Q: What does MACE-MPA-0 (machine-learned potential) give for BaCaSn₂O₆ (P4/mmm)?
A: The ΔH_f is -2.3 eV per atom.

Task: estimate the rVV10 result for C₆H₆N₂O₂Te (P-1).
Answer: ΔH_f -0.2 eV per atom

Task: estimate the HSE result for Cs₃RbK₂BiAs (P3m1).
Answer: ΔH_f -0.4 eV per atom

Task: estimate the GGA-PBEsol result for Zr₆CSb (R-3).
Answer: ΔH_f -0.4 eV per atom